Computed values

Q: What does optB88-vdW//rev-vdW-DF2 give for boron adatom on boron-precovered ruthenium (0001) (23.9 × 10¹⁴ preadsorbed atoms/cm²) (supercell area of 1.59 nm²) (remark: the same calculation in rev-vdW-DF2 missed its lab check on clean surfaces; the search may have missed a lower arrangement of the layer; the clean surface's cell may differ in width)?
A: The change in adsorption energy from the clean surface (positive if weaker) is -0.08 eV.

Q: What does non-spin-polarized r²SCAN+rVV10//rev-vdW-DF2 in VASP give for Al(CH3)2* → Al(CH3)* + CH3* on Ni2Al3(10-11) (remark: the same calculation in rev-vdW-DF2 missed its lab check; these minima needn't be the lowest)?
A: The forward barrier from the local minimum just before the transition state is 0.057 eV and the reverse barrier from the local minimum just after the transition state is 0.070 eV.

Q: What does r²SCAN+rVV10 give for one Bi adatom at the A step of Ir(111), the step with a square microfacet (remark: this method missed its lab check on barriers)?
A: The hopping barrier on the upper terrace is 0.290 eV, the hopping barrier along the step's foot is 0.603 eV, the barrier for descending the step by a hop, from its upper edge is 0.192 eV and the Ehrlich-Schwoebel barrier by a hop (descent saddle less terrace saddle) is -0.073 eV.

Q: What does ωB97M-V/SMD//B3LYP-D4 give for the first transition state in the aqueous cleavage of the Si-C bond of Si(OH)2F-CH2SiH3 (a cluster model of SiC or SiCO) by OH⁻ with N(CH3)4⁺ (3 further explicit waters, etchant at 1 mol/L, its parts already together, associative path; at this point: Si-O forms)?
A: The Si-C Wiberg bond order (bond to the leaving group) is 0.77, the intrinsic atomic orbital charge on the central Si is 1.84 e, the intrinsic atomic orbital charge on the leaving C is -1.12 e and the Si-O Wiberg bond order (forming bond) is 0.15.

Q: What does rev-vdW-DF2 on r²SCAN+rVV10 geometries give for the reaction Sr-O + HF → Sr-F + H-O of one molecule with one Sr-O bond in amorphous phase of SrTiO3 (lowest obtained in a survey of bonds of the same type) (remark: the same calculation in r2SCAN+rVV10 missed its lab check on reaction energies; a learned potential made the glass; the search is unsure in glasses with a metal; the attacked bond doesn't fully break)?
A: The reaction energy (from the free gas and the empty glass, negative if favourable) is -1.89 eV.

Task: estimate the r²SCAN+rVV10 result for In0.5Ga0.5As (110) surface, bare before adsorption, with 2.7 × 10¹⁴ Cl atoms/cm² adsorbed (1.46 nm² supercell) (remark: a rebuilt layer, which a real surface needn't reach; from a provisional projection; the alloy is an ordered stand-in).
Answer: mean ICOHP of the intact back bonds to As before the modification (surface Ga bonded to 1 Cl of the added atoms) -5.44 eV and mean ICOHP of the intact back bonds to As after the modification (surface Ga bonded to 1 Cl of the added atoms) -5.07 eV

Task: estimate the ωB97M-V/C-PCM//B3LYP-D4 result for the wet-etch step in which OH⁻(aq) breaks the Si-Si bond of SiF3-Si(GeH3)3 (cluster model of SiGe) (3 additional explicit water molecules, 1 M etchant, associative mechanism) (remark: this method missed its lab check; the change with temperature is unreliable).
Answer: log10 of the Eyring rate per bond in s⁻¹ (80 °C, 1 mol/L of etchant) 5.3

Q: What does r²SCAN+rVV10 give for a surface N atom (bonded to 2 H, and to C of the adsorbate; donating an H bond to O; 1.7 Å above the adsorbate-free surface's top heavy atom) beside reacted CoCp(CO)2 (turned into C7H7CoNO2 (with NH2 from the slab, on Hf)) on monoclinic HfO2(001) after amination, with bridge-bonded NH2 at 3.8 nm⁻² and bridge-bonded OH at 3.8 nm⁻² (θ = 0.95 nm⁻²) (remark: the surface is metastable, as it has a lower form; other products may be lower)?
A: The shortest bond length N-H is 1.00 Å, the longest bond length N-H is 1.02 Å, the bond length N-C (to the adsorbate) is 1.33 Å and the hydrogen-bond length from H to its acceptor (donated to O) is 2.09 Å.

Q: What does r²SCAN+rVV10 give for B/Rh(110) (single adatom) (remark: this method missed its lab check on barriers; the slab's magnetism may be an artefact)?
A: The hopping diffusion barrier in the easiest direction is 0.453 eV and the hopping diffusion barrier in the second easiest direction is 1.309 eV.

Q: What does DFT (r2SCAN) give for a nearest-neighbor F(O)–F(O) pair in sinoite (disilicon dinitride oxide) (most favourable atomic arrangement for each defect charge) (remark: the pair may not be bound; its two charges lie on unlike sites or axes; not checked against measurements)?
A: The transition level above valence band (+2/0) is 2.60 eV, the pressure coefficient of the transition level's height above the valence band (+2/0) is -6 meV/GPa and the pressure coefficient of the transition level's depth below the conduction band (+2/0) is 72 meV/GPa.

Q: What does PBEsol on rescaled r²SCAN geometries give for the V_Os–Ar complex in cubic AlOs [Pm-3m, #221] (Ar coordinated by 8 Al and 6 Os, vacancy formation energy included, Ar referenced to Ar gas and removed Os to elemental Os) (remark: not checked against measurements)?
A: The solution energy (without zero-point energy) is 6.98 eV and the solution energy (with zero-point energy from r2SCAN) is 7.01 eV.

Q: What does LDA + Kubo-Greenwood on PBEsol geometries give for W randomly substituted for Rh in cubic RhAl (rhodium aluminide) [Pm-3m, #221] (mean over directions with stationary atoms, defect-to-lattice-site ratio 6.1:100, or 12% of the rhodium positions)?
A: The residual resistivity is 132 μΩ cm and the residual resistivity per defect concentration is 22 μΩ cm per % of sites.